compound & symmetry & system & method & remark & result \\
\hline
α-cristobalite SiO$_2$(101) with 4.9 single Si-OH groups per nm² & - & reaction O-Ni(dmap)* + H2O → O-Ni(OH)* + Hdmap (co-reactant's ligand exchange; following O-H* + Ni(dmap)2 → O-Ni(dmap)* + Hdmap; the grafted Ni is bonded to one O of the surface; dmap = 1-dimethylamino-2-propoxo), 1.63 nm² supercell & transition-state theory on rev-vdW-DF2//r²SCAN+rVV10 & r2SCAN+rVV10 missed its lab check on barriers; a higher saddle may lie on the way; the products lie above the transition state; the reference surface isn't in its lowest form; the reference surface relaxed to a lower form & log10 of the surface reaction rate constant in s⁻¹, starting from the adsorbed state, at 100 °C 6.9; log10 of the surface reaction rate constant in s⁻¹, starting from the adsorbed state, at 200 °C 8.1; log10 of the surface reaction rate constant in s⁻¹, starting from the adsorbed state, at 300 °C 8.9; log10 of the surface reaction rate constant in s⁻¹, starting from the adsorbed state, at 400 °C 9.4 \\
Al$_2$O$_3$/GaN(0001) interface & - & Al atom (bonded to 1 H at 1.67 Å and 4 O at 1.82 to 1.93 Å; bonded to the added H; 2.0 Å into the amorphous Al2O3 from the interface at the Ga face (0001) of GaN) at an O vacancy with added 2 H (charge 0; 0.7 Å into the amorphous Al2O3 from the interface at the Ga face (0001) of GaN) in a stack & PBEsol ΔSCF on HSE06 geometries & atoms' shifts narrowly missed their lab check; one small model of the interface; the glass has partly ordered; the frozen core made Al's shifts 12% off in test molecules & Al 2p binding energy shift relative to the average inside the defect-free amorphous Al$_2$O$_3$ -0.47 eV; initial-state (IS) core-level shift ΔE$_{IS}$ of Al 2p, with the mean binding energy inside the defect-free amorphous Al$_2$O$_3$ taken as zero -0.13 eV; screening contribution to the Al 2p binding-energy shift with respect to the average inside the a-Al$_2$O$_3$ without the defect -0.34 eV \\
bare CoSi2(111), ending in a Si-Co-Si trilayer & - & ordered monolayer of the carboxylic acid C19H38O2 (R-COOH → RCOO* + ½ H2, R = octadecyl), packing density 3.28 molecules/nm², 2 per supercell & r²SCAN+rVV10 on rev-vdW-DF2 geometries & this kind of calculation missed its lab check; such changes were mostly too negative & ΔΦ -2.45 eV \\
hexagonal palladium silicide & P$\bar{6}$2m & substitutional Sb impurity at the Si site (Sb$_{\mathrm{Si}}$), most stable of the symmetry-inequivalent sites, chemical-potential limits from the pure elements or the onset of spontaneous vacancies, other compounds neglected & optB86b-vdW on r²SCAN geometries & not checked against measurements & dissolution energy of Sb from bulk Sb (Pd-rich) -1.20 eV; dissolution energy of Sb from bulk Sb (Si-rich) 0.82 eV \\
aqueous-phase reaction of HF and H$_3$O⁺ with the Si cluster model Si(SiH$_3$)$_2$F-SiH$_3$ that breaks the Si–Si bond & - & 3 extra explicit H2O, [preassociated etchant] = 1 M, associative mechanism & r²SCAN-D4/SMD//B3LYP-D4 & this method missed its lab check; in ωB97M-V/SMD it lies below a neighboring minimum, so is no barrier from that side & Gibbs free energy of the first transition state (Si-F bond formation and 2 H transfers) relative to the separated reactants at 25 °C 58.6 kJ/mol \\
gaseous Co(MeCp)(chd) & - & name: (1,3-cyclohexadiene)(methylcyclopentadienyl)cobalt & ωB97M-V//ωB97X-D3(BJ) & - & positive-ion energy change on relaxing from the neutral's geometry -0.46 eV \\
grain-boundary diffusion of Co along the (10$\bar{1}$3)[1$\bar{2}$10] symmetric tilt boundary of hcp Ru & - & - & GGA-PBEsol & the same calculation in r2SCAN missed its lab check & excess energy of Co on a substitutional site over the most favorable Co configuration there 0.00 eV; energy of the Co_Ru–v_Ru pair above the most favourable Co configuration there 2.16 eV; energy penalty for Co as an interstitial or interstitialcy relative to its most stable state there 2.66 eV \\
HZO & Pc & substitutional Rh impurity at the Hf site (Rh$_{\mathrm{Hf}}$), total magnetic moment 1 μB for q = -4 and 0 μB for q = -5, metastable configuration at q = -4 & HSE06 hybrid DFT & it has rearranged away from the named sites; one charge is never the lowest (negative U); the host also self-traps holes; such values missed their lab check & photoluminescence linewidth at 0 K for recombination of a valence-band hole with the defect in charge state -5 0.48 eV \\
gaseous SnMe2Br2 & - & name: dibromodimethyltin & binary-encounter-Bethe (BEB) theory on Hartree-Fock orbitals with an ωB97M-V threshold & this method missed its lab check & maximum total electron ionization cross section σ$_{max}$ 17.2 Å² \\
Si-site B complexed with H in the vicinity of the Si(001)–HfO$_2$ interface & - & 8.6 Å inside the Si from interface 1, where its top (001) surface meets HfO$_2$ & r2SCAN meta-GGA & one site in one model; not checked against measurements & passivation reaction energy referenced to molecular H$_2$ (E$_F$ at Si mid-gap, negative = exothermic) 0.51 eV \\
Al(iPr-amd)(C$_2$H$_5$)$_2$ on the Al-terminated NiAl(100) surface & - & iPr-amd: N,N'-diisopropylacetamidinate & rev-vdW-DF2 & a bond is so stretched that an adsorbate may be little more than its pieces & shortest adsorbate-surface Al-Al bond length 2.54 Å; minimum adsorbate–surface C–Al distance 2.08 Å; minimum adsorbate–surface N–Al distance 2.02 Å; largest C-C bond length inside the adsorbate 1.54 Å; Al–C bond distance in the adsorbate 2.01 Å; maximum C-N bond length within the adsorbate 1.55 Å \\
hafnon (hafnium silicate) & - & substitutional Ti impurity at the Hf site (Ti$_{\mathrm{Hf}}$), charge -1, spin 1/2, about D2d symmetry, nucleus: O with 1 Si at 1.63 Å and 2 Hf at 2.11 to 2.25 Å, 4.35 Å from the atom with the most spin, mean of 8 alike & PBEsol on HSE06 geometries & - & ¹⁷O hyperfine coupling (A$_{xx}$ + A$_{yy}$ + A$_{zz}$)/3 -0.68 MHz; ¹⁷O dipolar hyperfine coupling T (A∥ = a$_{iso}$ + 2T) -0.16 MHz; ∫(ρ↑ − ρ↓) dV over the atom's Voronoi cell 0.001 electrons \\